crystal; space group; system; theory; surface formation energy [J m-2]
NbSiAs(100) surface; P4/nmm, tetragonal; film 5.3 angstroms in thickness; PET-MAD-S 1.6 (machine-learned potential); 2.10